formula & space group & system & method & remark & formation energy E_f [eV] \\
\hline
orthorhombic SnSi₁₁ & C222 & neutral vacancy on the Sn sublattice, 48-atom cell, Si-rich & PBEsol & - & 3.59 \\
trigonal Mg₃Y₃PdCuAl & P3 & neutral Pd-on-Y antisite, 27-atom cell, from the pure elements & r2SCAN & - & 0.90 \\
Ba2LaZrO6 & C2/m & neutral Zr-on-Ba antisite, 30-atom cell, from the pure elements & BEEF-vdW & doubtful: it includes the strain energy of another functional's geometry & -4.78 \\
Hf5Ru6Sn & Immm & neutral Hf vacancy (site 3 of 3), 24-atom cell, from the pure elements & PBEsol & - & 5.07 \\
trigonal Ti₆AlAs₂ & P31m & neutral Al-on-As antisite, 27-atom cell, from the pure elements & HSE06 & doubtful: it includes the strain energy of another functional's geometry & 2.64 \\
As8Te3 & C2/m & neutral As vacancy (site 4 of 4), 33-atom cell, Te-rich & LDA & doubtful: it includes the strain energy of another functional's geometry & 1.74 \\
orthorhombic Ru₃Rh₂CoAl₆ & Immm & neutral Co-on-Ru antisite (site 2 of 2), 24-atom cell, from the pure elements & BLYP & doubtful: it includes the strain energy of another functional's geometry & -0.04 \\
tetragonal LuGe₂TaO₈ & I4̄ & neutral vacancy on the Ge sublattice (site 2 of 2), 24-atom cell, from the pure elements & r2SCAN & - & 10.80 \\
orthorhombic Hf₂Zr₂Al₃ & Cmmm & neutral Hf-on-Al antisite (site 1 of 2), 28-atom cell, from the pure elements & HSE06 & doubtful: it includes the strain energy of another functional's geometry & 2.56 \\
Ni6In2C & P4/mmm & neutral N interstitial, 36-atom cell, from the pure elements & HSE06 & doubtful: it includes the strain energy of another functional's geometry & 2.05 \\
RbBe4As3 & P4/mmm & neutral Rb vacancy, 32-atom cell, from the pure elements & r2SCAN & - & 2.16 \\
rhombohedral ordered Ga₀.₅Al₀.₅P₀.₈₇₅As₀.₁₂₅ & R3m & neutral vacancy on the Ga sublattice (site 3 of 4), 48-atom cell, from the pure elements & LDA & doubtful: it includes the strain energy of another functional's geometry & 4.68 \\
Ra2LaOsO6 & Fm-3m & neutral Ra vacancy, 30-atom cell, from the pure elements & PBEsol & not the ground state; doubtful: the cell isn't fully relaxed & 4.79 \\
orthorhombic TiNb₂Ge₆ & C222 & neutral vacancy on the Ge sublattice (next to 5 Ge, 4 Nb and 1 Ti), 36-atom cell, from the pure elements & BLYP & doubtful: it includes the strain energy of another functional's geometry & 0.57 \\
monoclinic ordered MoSe₁.₂₅Te₀.₇₅ & Pm & neutral vacancy on the Te sublattice (site 2 of 3), 24-atom cell, from the pure elements & rVV10 & - & 2.27 \\
monoclinic AuIn & P2₁/m & neutral vacancy on the Au sublattice, 24-atom cell, Au-rich & PBEsol & doubtful: it relaxed to a cell whose proportions differ from the given one's by over 8% & 0.88 \\